Computed values

Calculations on ordered Ba₀.₇₅Sr₀.₂₅CuO₂ [Cm, No. 8] with DFT (PBEsol) yield an average distance d_avg from Sr to the 7 nearest atoms of 2.682 Å and an average distance d_avg from Ba to the 7 nearest atoms of 2.723 Å.
Calculations on SrHBr₂ [Pm, No. 6] with DFT (r2SCAN) yield an average distance d_avg from Sr to the 7 nearest atoms of 3.088 Å.